First-principles data

Calculations on In7Sn2 (space group P-31m) with LDA (VWN) yield a N(E) within ~0.4 eV of EF of 0.456 states/eV per atom.
With DFT-HSE06, we obtain for Rh (space group Fm-3m) a N(E) within ~0.4 eV of EF of 0.862 states/eV per atom.
With optB86b-vdW, we obtain for D022 TaAl3 a N(E) within ~0.4 eV of EF of 0.186 states/eV per atom.
With HSE12+SOC, we obtain for BaSr2ZrAl2O9 (space group P-3m1) (under biaxial strain of -1% in the (0001) plane) a N(E) within ~0.4 eV of EF of 0.364 states/eV per atom, an E_strain of 2.558 meV atom⁻¹ and a direction-averaged in-plane stress σip (positive for tension) of -3.346 GPa.